First-principles data

According to LDA, a two-dimensional (2D) nanosheet of B₄P₃N has a mean in-plane stiffness (2D Young's modulus) of 158.4 N/m.